Simulation summary

crystal & symmetry & case & method & remark & result \\
\hline
scission of the Si–Si bond in the Si native oxide model cluster SiH(OSiH₃)(SiH₃)-SiH₃ by aqueous NH₂O⁻ & - & microsolvated by 3 extra waters, 1 mol/L etchant, associative route & LC-ωPBE-D3(BJ)/SMD//B3LYP-D4 & this method missed its lab check & Gibbs free energy barrier at 25 °C (largest rise from the reactants or any preceding minimum) 66.1 kJ/mol; log10(k_Eyring/s⁻¹) per bond at 25 °C with 1 mol/L etchant 1.2 \\
monoclinic HfO₂ & P2₁/c & W-on-Hf substitution adjacent to an O vacancy, charge +2, spin 1, on the O site with 3 Hf at a mean 2.08 Å, about C1 symmetry, nucleus: O with 1 W at 2.00 Å and 2 Hf at 2.12 to 2.14 Å, 2.0 Å from the atom with the most spin & PBEsol on HSE06 geometries & - & isotropic hyperfine parameter a for ¹⁷O 0.71 MHz; uniaxial hyperfine constant b of the oxygen-17 nucleus (A∥ = a + 2b) -3.52 MHz; spin density integrated over the atom's Voronoi cell 0.110 electrons \\
W diffusion along the coincidence interface of Mo(110) with β-Si₃N₄(0001) & - & coincidence-site match of 15:2 surface cells, θ = 19.5°, Si₃N₄ strain 3.6%, 1.5% & DFT (PBEsol) & the same calculation in r2SCAN missed its lab check; an idealized interface & energy penalty for substitutional occupancy by W relative to its most stable state there 0.00 eV; relative stability of the W_Mo–V_Mo pair (energy above the most stable W state there) 1.05 eV; interstitial or interstitialcy W defect energy, with the most stable W state there as zero 0.98 eV \\
reaction Cu(P(CH3)3)(Cp)* + H* → Cu(P(CH3)3)* + CpH* on Al/Cu-terminated η2-CuAl(001) (axes b < c < a) & - & - & harmonic transition-state theory on rev-vdW-DF2 & this method missed its lab check on barriers; the saddle is only one stage's, and another may be higher; DFT didn't follow the whole path & 200 °C forward rate constant per site at unit coverages, log10(k/s⁻¹) 6.3; 300 °C forward rate constant per site at unit coverages, log10(k/s⁻¹) 7.4; 400 °C forward rate constant per site at unit coverages, log10(k/s⁻¹) 8.1; log10 of the backward rate constant in site⁻¹ s⁻¹ at 300 °C and unit coverages 0.5 \\
homogeneous gas reaction in which W(CH₃)₃Br₂ and Al(CH₃)₃ swap ligands to yield W(CH₃)₄Br and Al(CH₃)₂Br & - & - & transition-state theory with Eckart tunneling on PW6B95-D3(BJ)//ωB97X-D3(BJ) & not checked against measurements; overstated, as the saddle lies below the reactants; strong spin-orbit coupling is left out & decadic logarithm of the reaction rate constant in cm³ per molecule per second at 100 °C in the high-pressure limit -14.1; decadic logarithm of the reaction rate constant in cm³ per molecule per second at 200 °C in the high-pressure limit -14.3; decadic logarithm of the reaction rate constant in cm³ per molecule per second at 300 °C in the high-pressure limit -14.4; decadic logarithm of the reaction rate constant in cm³ per molecule per second at 400 °C in the high-pressure limit -14.4 \\
HfB₂ & P6/mmm & Ni interstitial & DFT (r2SCAN) & not checked against measurements; may not be converged with the cell's size; it pushes an atom of B off its site & Ni defect formation energy (reference: elemental bulk Ni) 6.15 eV \\
amorphous ternary oxide containing indium and gallium in a mole ratio of 2 to 1 & - & H atom (neighbours In at 1.94 Å (which has 5 O), In at 1.97 Å (5 O); nearest O at 2.60 and 2.70 Å) at an O vacancy holding two H (charge +2; as one H on metal and a hydroxyl; the missing O was bonded to 4 In; nearest metals In at 2.1 Å, In at 2.2 Å, In at 2.5 Å, In at 2.6 Å and Ga at 3.6 Å) & LAK on r2SCAN geometries & such values missed their lab check, which had only other elements; a learned potential made the glass & ²H QCC (C_Q) -0.033 MHz; EFG tensor asymmetry 0.87 \\
reconstructed C54 TiSi₂(001) slab with 5.1 Br per nm² adsorbed & - & 1.57 nm² supercell & r2SCAN+rVV10 & a rebuilt layer, which a real surface needn't reach & work function 5.67 eV; Φ(modified) − Φ(unmodified) 1.17 eV \\
beta-Si3N4 & P63/m & Zn on Si's site, neutral, 2 unpaired electrons, averaged over directions & PBEsol (partly with r2SCAN force constants) + T-matrix and Boltzmann transport & the same calculation in r2SCAN missed its lab check; leaves out scattering by the defect's spin or reorientation; may not be converged in the phonon mesh; rough, as it's largely extrapolated to long waves; this method makes the pure crystal's conductivity far too high; the force constants are rough; sensitive to a small gap between the defect's levels & lattice thermal conductivity at 300 K for a defect concentration of 1 × 10²¹ cm⁻³ 18.5 W/(m·K) \\
ML MoS₂ with 1/16 of its upper-layer S sites vacant & - & etch step O2(g) → O (on 1 Mo and 1 S) + O (on 3 Mo) (O2 breaking its O-O bond), cell area 1.40 nm² & rev-vdW-DF2//r2SCAN+rVV10 & not checked against measurements & binding energy of the reactant to the surface (negative if bound) -2.30 eV; ΔE (separated reactants → product) -3.90 eV \\
Si & - & substitutional Al atom adjacent to a substitutional Te atom, charge 0, spin 1/2, about C3v symmetry, nucleus: Si with 4 Si at 2.35 to 2.36 Å, 3.64 Å from the atom with the most spin, mean of 6 alike & DD-PBE0 on HSE06 geometries & the cell is far too small for this state & spin density integrated over the atom's Voronoi cell 0.011 electrons \\
MoP & P-6m2 & Ga migration by the vacancy mechanism, on P's site, paired with a vacancy of P & RPBE on r2SCAN geometries & not checked against measurements & binding energy of the solute–vacancy pair (positive values mean binding) 0.00 eV \\